Calculated properties

| Formula | Space group | Case | Functional | Remark | Result |
|---|---|---|---|---|---|
| Zr2MoAu | #225 | - | BLYP+SOC | - | density of states within about 0.2 eV of the Fermi energy 0.827 states/eV per atom |
| Ru2Si3 | #139 | in the Ru2Al3 lattice | LDA | - | density of states within about 0.2 eV of the Fermi energy 0.878 states/eV per atom |
| PdPtAgZn | #139 | - | r2SCAN | - | density of states within about 0.2 eV of the Fermi energy 0.301 states/eV per atom |
| TiPtPd2 | #123 | - | HSE06 | doubtful: the average over energy may be far from the value at the Fermi level itself, and can even change the other way | density of states within about 0.2 eV of the Fermi energy 0.178 states/eV per atom; ⟨vF⟩ 4.840 10⁵ m/s |
| ordered MoSe0.5Te1.5 | #6 | +3% uniaxial strain parallel to [100] | vdW-DF2 | - | density of states within about 0.2 eV of the Fermi energy 0.388 states/eV per atom; energy difference ΔE with respect to the unstrained lattice 7.158 meV per atom; uniaxial stress (tension positive) 2.602 GPa |
| CdSnSe | #156 | - | LDA | - | density of states within about 0.2 eV of the Fermi energy 0.337 states/eV per atom; ⟨vF⟩ 7.928 10⁵ m/s; Voigt–Reuss–Hill shear modulus 21.41 GPa; Young's modulus (Voigt–Reuss–Hill average) 56.56 GPa; C11 80.77 GPa; C12 24.37 GPa |
| Y3Au2In | #123 | ε_biax = +1% in the (100) plane | PBEsol | - | density of states within about 0.2 eV of the Fermi energy 0.667 states/eV per atom; energy difference ΔE with respect to the unstrained lattice 1.282 meV per atom; mean biaxial stress (tension positive) 0.965 GPa |
| TiTe2 | #160 | - | HSE06+D3(BJ) | - | density of states within about 0.2 eV of the Fermi energy 0.298 states/eV per atom; ⟨vF⟩ 3.017 10⁵ m/s |
| CdGeBi2 | #122 | - | LDA | - | density of states within about 0.2 eV of the Fermi energy 0.099 states/eV per atom |
| YLaPdCu | #216 | - | r2SCAN | - | density of states within about 0.2 eV of the Fermi energy 0.695 states/eV per atom; ⟨vF⟩ 4.690 10⁵ m/s; direction-averaged Drude plasma frequency 4.715 eV; ρ0λ averaged over transport directions 11.70 10⁻¹⁶ Ω m² |
| Ta2WMoAs4 | Amm2 | - | LAK | - | density of states within about 0.2 eV of the Fermi energy 0.375 states/eV per atom |
| Hf2W | #139 | - | HSE06 | - | density of states within about 0.2 eV of the Fermi energy 0.962 states/eV per atom; ⟨vF⟩ 3.869 10⁵ m/s |